CuAu-ordered GaAlAs₂ by DFT (PBEsol) → lattice constant a 4.014 Å, lattice constant c 5.664 Å, density 4.486 g/cm³, mean distance to the nearest neighbour 2.456 Å, shortest distance from As to its first shell of neighbours 2.456 Å, longest distance from As to its first shell of neighbours 2.456 Å
MgSnPAs in I212121 by r2SCAN meta-GGA → lattice constant a 5.949 Å, lattice constant b 6.022 Å, lattice constant c 11.71 Å, density 3.939 g/cm³, mean distance to the nearest neighbour 2.556 Å
FeCu₄S₄ in I4̄2m, #121, +3% uniaxial strain along [001] by r2SCAN meta-GGA → lattice constant a 5.276 Å, lattice constant c 10.85 Å, density 4.822 g/cm³, mean distance to the nearest neighbour 2.297 Å, shortest distance from S to its first shell of neighbours 2.292 Å, longest distance from S to its first shell of neighbours 2.313 Å
TaW₄ in R3̄m, #166, -1% biaxial strain in the (11-20) plane by r2SCAN meta-GGA → lattice constant a 4.488 Å, lattice constant c 13.69 Å, density 18.94 g/cm³, mean distance to the nearest neighbour 2.719 Å, shortest distance from Ta to its first shell of neighbours 2.742 Å, longest distance from Ta to its first shell of neighbours 2.775 Å
Mg₂In in I4/mmm, #139 by r2SCAN meta-GGA → lattice constant a 3.198 Å, lattice constant c 13.37 Å, density 3.970 g/cm³, mean distance to the nearest neighbour 3.162 Å
Ag₂Te in P2₁2₁2₁, #19 by r2SCAN meta-GGA → lattice constant a 4.534 Å, lattice constant b 7.556 Å, lattice constant c 8.163 Å, density 8.155 g/cm³, mean distance to the nearest neighbour 2.808 Å, mean distance from Te to its 6 nearest neighbours 2.871 Å; vs measured: Ag2Te (III, hessite, monoclinic, P21/c): density = 8.405 g/cm³ (298 K, natural mineral)
Ba₂ScAgO₄ in P4/mmm, #123 by r2SCAN meta-GGA → lattice constant a 4.121 Å, lattice constant c 8.411 Å, density 5.712 g/cm³, mean distance to the nearest neighbour 2.221 Å
Y₂PTe in R3̄m, #166 by r2SCAN meta-GGA → lattice constant a 4.126 Å, lattice constant c 21.12 Å, density 5.381 g/cm³, mean distance to the nearest neighbour 2.888 Å
Au₂SbAsS₄ in P1, #1 by r2SCAN meta-GGA → lattice constant a 5.663 Å, lattice constant b 6.420 Å, lattice constant c 6.498 Å, density 5.656 g/cm³, mean distance to the nearest neighbour 2.304 Å, shortest distance from S to its first shell of neighbours 2.278 Å
SrGe in P2₁/m, #11 by r2SCAN meta-GGA → lattice constant a 4.830 Å, lattice constant b 4.185 Å, lattice constant c 6.186 Å, density 4.623 g/cm³, mean distance to the nearest neighbour 2.959 Å, mean distance from Sr to its 15 nearest neighbours 3.702 Å
Si₂CGe in P3m1, #156, +1.6% biaxial strain in the (0001) plane by r2SCAN meta-GGA → lattice constant a 3.507 Å, lattice constant c 5.869 Å, density 3.741 g/cm³, mean distance to the nearest neighbour 2.051 Å, shortest distance from C to its first shell of neighbours 1.918 Å, longest distance from C to its first shell of neighbours 2.096 Å
BaMgCu₂P₂ in P3̄m1, #164, +0.5% biaxial strain in the (11-20) plane by r2SCAN meta-GGA → lattice constant a 4.078 Å, lattice constant c 7.890 Å, density 5.144 g/cm³, mean distance to the nearest neighbour 2.575 Å, shortest distance from Cu to its first shell of neighbours 2.361 Å, longest distance from Cu to its first shell of neighbours 2.370 Å
K2HfTeO6 in Fm-3m by r2SCAN meta-GGA → lattice constant a 8.008 Å, density 6.212 g/cm³, mean distance to the nearest neighbour 2.123 Å
LaAlSeS in Pm, #6 by HSE06 hybrid DFT → lattice constant a 4.230 Å, lattice constant b 4.097 Å, lattice constant c 5.773 Å, density 4.867 g/cm³, mean distance to the nearest neighbour 2.585 Å, β of the conventional cell 109.2 °
Mg₂Cd₃Te₅ in R3m, #160 by HSE06 hybrid DFT → lattice constant a 4.617 Å, lattice constant c 56.40 Å, density 4.899 g/cm³, mean distance to the nearest neighbour 2.816 Å, shortest distance from Te to its first shell of neighbours 2.800 Å, longest distance from Te to its first shell of neighbours 2.844 Å
zinc-blende CoN, at 9 GPa by r2SCAN meta-GGA → lattice constant a 4.171 Å, density 6.677 g/cm³, mean distance to the nearest neighbour 1.806 Å, shortest distance from N to its first shell of neighbours 1.806 Å, longest distance from N to its first shell of neighbours 1.806 Å, change in volume -3.051 %; vs measured: CoN (zincblende, F-43m) at ambient pressure: a = 4.297 Å